Stillinger-Weber (force field) run on Hg2Zn4TeSSe4 (C2, #5), applied [100]–[010] shear of +2.4% finished: strain-induced change in total energy = 1.283 meV atom⁻¹, τ = 0.696 GPa
r²SCAN run on InGaPSb (P3m1, #156), applied [0001]–[1-100] shear of +4.5% finished: strain-induced change in total energy = 4.480 meV atom⁻¹, τ = 1.165 GPa
GFN1-xTB (tight binding) run on anatase TiO2 (I41/amd, #141), -2% isotropic strain within the (100) plane finished: strain-induced change in total energy = 3.539 meV atom⁻¹, mean in-plane stress σ_∥ (positive = tensile) = -3.103 GPa
GGA-PBEsol run on CdGa2O4 (P-42m, #111), -1.2% isotropic strain within the (001) plane finished: strain-induced change in total energy = 1.832 meV atom⁻¹, mean in-plane stress σ_∥ (positive = tensile) = -1.777 GPa
GFN1-xTB (tight binding) run on SnGe7Si4 (P1, #1), +1.6% isotropic strain within the (001) plane finished: strain-induced change in total energy = 5.502 meV atom⁻¹, mean in-plane stress σ_∥ (positive = tensile) = 2.236 GPa
PET-MAD-S 1.6 (machine-learned potential) run on In2Ga2NSb3 (P3m1, #156), applied [11-20]–[0001] shear of +2.4% finished: strain-induced change in total energy = 1.067 meV atom⁻¹, τ = 0.533 GPa
GGA-PBEsol run on HgGaAlS3Se (P1), -2% biaxial strain in the (010) plane finished: strain-induced change in total energy = 4.529 meV atom⁻¹, mean in-plane stress σ_∥ (positive = tensile) = -1.602 GPa
PET-MAD-S 1.6 (machine-learned potential) run on KNa2Sb (Fm-3m, #225), -1.6% isotropic strain within the (001) plane finished: strain-induced change in total energy = 1.939 meV atom⁻¹, mean in-plane stress σ_∥ (positive = tensile) = -0.680 GPa
HSE06 run on orthorhombic SrCuO2, -3% isotropic strain within the (010) plane finished: strain-induced change in total energy = 13.38 meV atom⁻¹, mean in-plane stress σ_∥ (positive = tensile) = -5.328 GPa
HSE06 run on AgCuTl2S4 (I-42m), +3.6% biaxial strain in the (001) plane, other dimensions held finished: strain-induced change in total energy = 22.55 meV atom⁻¹, mean in-plane stress σ_∥ (positive = tensile) = 3.869 GPa
LDA run on HfS (I41md), -3% biaxial strain in the (001) plane finished: strain-induced change in total energy = 34.24 meV atom⁻¹, mean in-plane stress σ_∥ (positive = tensile) = -11.42 GPa
SCAN+rVV10 run on Na2ZnSiS2Se2 (Fmm2, #42), +1.2% isotropic strain within the (010) plane finished: strain-induced change in total energy = 2.029 meV atom⁻¹, mean in-plane stress σ_∥ (positive = tensile) = 1.147 GPa
r²SCAN run on hcp Cd, uniaxial strain ε = -0.75% along [11-20] (remark: doubtful: the k-mesh, or the interpolation on it, may be too coarse) finished: strain-induced change in total energy = -0.117 meV atom⁻¹, uniaxial stress σ (positive in tension) = -0.172 GPa
GGA-PBEsol run on Cs2MoO2S2 (C2/c, #15), -1.2% isotropic strain within the (001) plane finished: strain-induced change in total energy = 0.706 meV atom⁻¹, mean in-plane stress σ_∥ (positive = tensile) = -0.354 GPa
LDA run on In5PAs4 (I-4m2, #119), +1.2% isotropic strain within the (001) plane finished: strain-induced change in total energy = 1.869 meV atom⁻¹, mean in-plane stress σ_∥ (positive = tensile) = 0.921 GPa
EAM (force field) run on Pt3Au2 (P-3m1, #164), +2% isotropic strain within the (11-20) plane finished: strain-induced change in total energy = 10.13 meV atom⁻¹, mean in-plane stress σ_∥ (positive = tensile) = 4.995 GPa
r²SCAN run on SrPbSn2O6 (R3, #146), uniaxial strain ε = -0.8% along [0001] finished: strain-induced change in total energy = 0.203 meV atom⁻¹, uniaxial stress σ (positive in tension) = -0.544 GPa
PET-MAD-S 1.6 (machine-learned potential) run on antiferrodistortive SrTiO3, applied [110]–[001] shear of +3.6% finished: strain-induced change in total energy = 4.764 meV atom⁻¹, τ = 3.807 GPa
PET-OMAD-S (machine-learned potential) run on lonsdaleite Si, -1% isotropic strain within the (11-20) plane finished: strain-induced change in total energy = 2.129 meV atom⁻¹, mean in-plane stress σ_∥ (positive = tensile) = -1.732 GPa
rVV10 run on WSTe (R3m), +2% biaxial strain in the (0001) plane finished: strain-induced change in total energy = 10.28 meV atom⁻¹, mean in-plane stress σ_∥ (positive = tensile) = 3.564 GPa
GGA-PBEsol run on Sr2ZnO3 (Pnma, #62), -1% isotropic strain within the (100) plane finished: strain-induced change in total energy = 1.418 meV atom⁻¹, mean in-plane stress σ_∥ (positive = tensile) = -1.600 GPa
MACE-MPA-0 (machine-learned potential) run on Zn4As2IBr (I-4, #82), -0.8% isotropic strain within the (100) plane finished: strain-induced change in total energy = 0.418 meV atom⁻¹, mean in-plane stress σ_∥ (positive = tensile) = -0.309 GPa
GFN1-xTB (tight binding) run on Al3BP3As (Pmm2, #25), +1.5% (001) biaxial strain, out-of-plane dimension fixed finished: strain-induced change in total energy = 4.584 meV atom⁻¹, mean in-plane stress σ_∥ (positive = tensile) = 2.471 GPa
r²SCAN run on Y6C3Se2S (C2/m), +0.5% biaxial strain in the (001) plane finished: strain-induced change in total energy = 0.707 meV atom⁻¹, mean in-plane stress σ_∥ (positive = tensile) = 1.142 GPa
non-SCC DFTB (tight binding) run on coesite (SiO2), +1.2% isotropic strain within the (100) plane finished: strain-induced change in total energy = 1.909 meV atom⁻¹, mean in-plane stress σ_∥ (positive = tensile) = 2.422 GPa
GGA-PBEsol run on delafossite AgAlO2 (R-3m, #166), uniaxial strain ε = -2.25% along [1-100] finished: strain-induced change in total energy = 5.133 meV atom⁻¹, uniaxial stress σ (positive in tension) = -6.434 GPa
vdW-DF3-opt1 run on Mg2Si2PSbAs2 (C2, #5), -1.5% isotropic strain within the (001) plane finished: strain-induced change in total energy = 3.729 meV atom⁻¹, mean in-plane stress σ_∥ (positive = tensile) = -1.569 GPa
GGA-PBEsol run on ScGaN2 (P3m1, #156), uniaxial strain ε = -1.5% along [1-100] finished: strain-induced change in total energy = 1.662 meV atom⁻¹, uniaxial stress σ (positive in tension) = -2.615 GPa
LDA run on Ga2S3 (Imm2), +0.5% biaxial strain in the (001) plane finished: strain-induced change in total energy = 0.152 meV atom⁻¹, mean in-plane stress σ_∥ (positive = tensile) = 0.405 GPa
PET-OMat-S (machine-learned potential) run on VP4 (C2/c, #15), -1.6% isotropic strain within the (100) plane finished: strain-induced change in total energy = 4.617 meV atom⁻¹, mean in-plane stress σ_∥ (positive = tensile) = -3.101 GPa
PET-OMAD-S (machine-learned potential) run on damiaoite (PtIn2), +2.4% (111) biaxial strain, out-of-plane dimension fixed finished: strain-induced change in total energy = 15.64 meV atom⁻¹, mean in-plane stress σ_∥ (positive = tensile) = 4.574 GPa
r²SCAN+SOC run on TaAs (I41md), +1.5% uniaxial strain along [001], other dimensions held finished: strain-induced change in total energy = 3.054 meV atom⁻¹, uniaxial stress σ (positive in tension) = 3.724 GPa